Calculated properties

Calculations on platinum-site iridium (Ir(Pt)) in C1b MnPtSn (25% Ir doping) with PW91 yield a density of states within about 0.4 eV of the Fermi level of 0.636 states/eV per atom, a spin polarisation near the Fermi level of -21.13 %, a net spin moment of the cell of 14.47 μB and a largest spin moment on one atom of 4.043 μB.
With r2SCAN meta-GGA, we obtain for a sheet of Mo₂S₃Se (space group Cm) (1-layer slab) a calculated smallest direct gap of 1.728 eV.